DFT results

Formula & Symmetry & Method & Remark & Energy of formation [eV/atom] \\
\hline
monoclinic HgAlInS2Te2 & No. 5 & r2SCAN & - & -0.6 \\
Fr2Pd2Br3Cl3 & R-3m & PBEsol & - & -1.1 \\
SbInPAs & R3m & vdW-DF-C09 & doubtful: the cells may differ in a second way, such as a distortion that only some of them made, so their differences needn't come from the stated change & 0.2 \\
Ti3VAl2N2 & P-3m1 & N12 & doubtful: it includes the strain energy of another functional's geometry & -1.0 \\
CaSc2FeSe6 & R-3 & WC & doubtful: it includes the strain energy of another functional's geometry & -1.2 \\
tetragonal ordered Sr0.5Ca0.5Te2 & No. 125 & LDA & - & -1.1 \\
cubic YGe & No. 216 & RPA@r2SCAN & - & 0.2 \\
monoclinic HfTiCSi & No. 6 & PET-OMAD-S (machine-learned potential) & - & -0.8 \\
orthorhombic In3BSb4 & No. 38 & HSE06 & doubtful: it includes the strain energy of another functional's geometry & 0.1 \\
monoclinic Pb2LaTaO6 & No. 12 & SCAN & doubtful: it includes the strain energy of another functional's geometry & -2.5 \\
Mg2AgGaTe3Se & Cc & PBEsol & - & -0.6 \\
orthorhombic Pb3Cu2O5 & No. 71 & PBEsol & - & -0.8 \\